First-principles data

BaGd$_2$NiO$_5$ (Immm); r²SCAN+U; maximum local magnetic moment 6.86 μ_B; spontaneous magnetization 0.00 T; energy gain of the FM state over the most stable alternative spin configuration -22 meV per magnetic atom
La$_4$Os$_6$O$_{19}$ (I23); r2SCAN; maximum local magnetic moment 0.63 μ_B; spontaneous magnetization 0.06 T; absolute spin polarisation at the Fermi level 98 %; energy gain of the FM state over the most stable alternative spin configuration -25 meV per magnetic atom
Bi$_2$CoFeO$_6$ (R3); HSE06; maximum local magnetic moment 3.93 μ_B; spontaneous magnetization 0.00 T; energy gain of the FM state over the most stable alternative spin configuration -10 meV per magnetic atom
Gd2IrHg (Fm-3m); r²SCAN+rVV10 (remark: the magnetic order is undecided); maximum local magnetic moment 7.11 μ_B; spontaneous magnetization 0.00 T; absolute spin polarisation at the Fermi level 0.00 %; energy gain of the FM state over the most stable alternative spin configuration -1 meV per magnetic atom
Lu3Co11B4 (P6/mmm); r2SCAN (remark: the magnetic order is undecided); maximum local magnetic moment 1.96 μ_B; spontaneous magnetization 0.60 T; absolute spin polarisation at the Fermi level 55 %; energy gain of the FM state over the most stable alternative spin configuration 2 meV per magnetic atom
Ti2Ni (Fd-3m); r2SCAN (remark: the magnetic order is undecided); maximum local magnetic moment 0.10 μ_B; spontaneous magnetization 0.07 T; absolute spin polarisation at the Fermi level 15 %; energy gain of the FM state over the most stable alternative spin configuration 1 meV per magnetic atom
Fe$_7$Ni$_5$ (Cmmm); r2SCAN; maximum local magnetic moment 3.02 μ_B; spontaneous magnetization 2.03 T; absolute spin polarisation at the Fermi level 60 %; energy gain of the FM state over the most stable alternative spin configuration 45 meV per magnetic atom
ilmenite-type MnSnO$_3$ (R$\bar{3}$); r2SCAN; maximum local magnetic moment 4.16 μ_B; spontaneous magnetization 0.00 T; energy gain of the FM state over the most stable alternative spin configuration -20 meV per magnetic atom